Computed values

Within r²SCAN, Ti$_{3}$Fe (space group Cmcm) is found to have a minimum Ti–Fe interatomic distance of 2.42 Å.

NaSmP$_{4}$O$_{12}$ (space group P2$_{1}$/c) was studied in r²SCAN, where its minimum P–O interatomic distance equals 1.48 Å, its minimum Na–O interatomic distance equals 2.36 Å and its minimum Sm–O interatomic distance equals 2.36 Å.

Within r2SCAN+rVV10, K$_{3}$ZnIn$_{3}$Br$_{8}$ (space group R$\bar{3}$m) is found to have an E$_{form}$ of -1.22 eV/atom.

BaAu2ZnIn (space group I-4m2) was studied in r²SCAN, where its EFG V$_{zz}$ (Ba) equals 5.24 ×10²¹ V/m², its EFG asymmetry parameter η at the Ba site equals 0.00, its size of the Ba NMR quadrupolar coupling C$_{Q}$ equals 29.9 MHz, its highest zero-field quadrupole resonance frequency of the Ba nuclei equals 15.0 MHz, its EFG V$_{zz}$ (Zn) equals 1.29 ×10²¹ V/m² and its EFG asymmetry parameter η at the Zn site equals 0.00.

Within r2SCAN+rVV10 shifted to the HSE06 gap, Ta$_{2}$Se$_{9}$ (space group P$\bar{1}$) is found to have a n(589 nm) at 17° from the b axis of 2.70, a n(589 nm) at 25° from c of 3.47 and a principal refractive index at 589 nm (6° from a) of 4.58.

Within r²SCAN, Ca$_{3}$CoC$_{4}$ (space group C2/m) is found to have an elastic stiffness C11 of 235 GPa, an elastic stiffness C12 of 10.1 GPa, an elastic stiffness C13 of 46.8 GPa, an elastic stiffness C22 of 134 GPa, an elastic stiffness C23 of 49.2 GPa and an elastic stiffness C33 of 113 GPa.

Within r²SCAN, MgCu$_{5}$Ga$_{7}$ (space group Imm2) (remark: metallic, and in good metals electrons carry most of the heat) is found to have a B/G of 2.44, a speed of sound (longitudinal) of 4.62 km s⁻¹, a shear-wave speed c$_{s}$ of 2.38 km s⁻¹, a v$_{m}$ of 2.66 km s⁻¹, a Θ$_{D}$ of 325 K and a minimal lattice thermal conductivity (k$_{min}$) of 0.88 W/(m·K).

Within r²SCAN, Zn$_{5}$GaAl$_{2}$ (space group Immm) is found to have an ε″ (interband, 0.5 eV) of 150, an ε″ (interband, 0.75 eV) of 107, an ε″ (interband, 1 eV) of 88, an ε″ (interband, 1.25 eV) of 63, an ε″ (interband, 1.5 eV) of 47 and an ε″ (interband, 2 eV) of 20.

Within r²SCAN, Mg$_{5}$Rh$_{6}$Zn (space group Immm) is found to have a DOS at the Fermi level of 0.48 per eV per atom.

BaSr$_{4}$Al$_{9}$ (space group R$\bar{3}$m) was studied in r²SCAN, where its reflectance dip wavelength equals 690 nm and its dip reflectivity R$_{dip}$ equals 53 %.

LaRh2SnSb (space group P4/nmm) was studied in r²SCAN, where its mean Bader basin volume V$_{Bader}$ of La equals 22.3 Å3, its mean Bader basin volume V$_{Bader}$ of Rh equals 21.5 Å3, its mean Bader basin volume V$_{Bader}$ of Sn equals 20.6 Å3 and its mean Bader basin volume V$_{Bader}$ of Sb equals 22.5 Å3.

Mg$_{4}$In$_{7}$Bi (space group C2/m) was studied in r²SCAN, where its CIELAB lightness L* equals 93, its color coordinate a* equals 0.00, its CIELAB yellow-blue coordinate b* equals -1 and its chroma in the CIE L*a*b* colour space equals 1.

RhPt$_{6}$Zn (space group P4/mmm) was studied in r²SCAN, where its average Bader charge of Rh equals 0.32 e, its average Bader charge of Pt equals -0.19 e and its average Bader charge of Zn equals 0.80 e.

Ba2PdSn6 (space group P-3m1) was studied in r²SCAN, where its volume per atom equals 29.2 Å^3/atom.

PdPt$_{14}$Ge (space group Cmmm) was studied in r²SCAN, where its orbital-resolved DOS at E$_{F}$ for Pd 4d (eV⁻¹ per Pd atom) equals 0.91, its orbital-resolved DOS at E$_{F}$ for Pt 5d (eV⁻¹ per Pt atom) equals 0.99, its orbital-resolved DOS at E$_{F}$ for Ge 4s (eV⁻¹ per Ge atom) equals 0.11 and its orbital-resolved DOS at E$_{F}$ for Ge 4p (eV⁻¹ per Ge atom) equals 0.17.

Within r²SCAN, zinc metasilicate (space group Ibam) (remark: elastically unstable) is found to have an elastic stiffness C44 of 23.4 GPa, an elastic stiffness C55 of -11.7 GPa and an elastic stiffness C66 of 54.1 GPa.

KTlGa2I4 (space group P2/m) was studied in r2SCAN + SOC, where its spin splitting ΔE$_{VB}$ equals 0.00 meV, its k-linear spin-splitting coefficient of the valence band equals 0.00 eV Å, its conduction-band spin splitting equals 0.00 meV and its spin-splitting parameter α of the conduction band equals 0.00 eV Å.

Within r2SCAN+U, NiAl$_{2}$GeO$_{6}$ (space group R3) is found to have a minimum Al–O interatomic distance of 1.84 Å, a minimum Ge–O interatomic distance of 1.87 Å and a minimum Ni–O interatomic distance of 2.00 Å.

Within HSE, Ba$_{2}$As$_{3}$O$_{6}$Br (space group P2$_{1}$/m) is found to have a calculated bandgap energy of 4.78 eV.

HfAu (space group P4/nmm) was studied in r²SCAN, where its mean ε2 over 800–2500 nm (interband only, no Drude term) equals 14.

KPtF6 (space group R-3) was studied in r²SCAN, where its ε″ (interband, 3 eV) equals 1.1 and its ε″ (interband, 5 eV) equals 0.00.

ZrAu$_{8}$ (space group I4/mmm) was studied in r²SCAN, where its ε″ (interband, 0.5 eV) equals 106, its ε″ (interband, 0.75 eV) equals 62, its ε″ (interband, 1 eV) equals 46, its ε″ (interband, 1.25 eV) equals 28, its ε″ (interband, 1.5 eV) equals 18 and its ε″ (interband, 2 eV) equals 9.8.

Within r2SCAN+rVV10, NH$_{4}$Gd(C$_{2}$O$_{4}$)$_{2}$·H$_{2}$O (space group P2/c) is found to have an electron band mass of 2.80 m_e.

Within r2SCAN+U, Ni$_{7}$(PO$_{4}$)$_{6}$ (space group C2/m) is found to have a minimum P–O interatomic distance of 1.48 Å and a minimum Ni–O interatomic distance of 1.93 Å.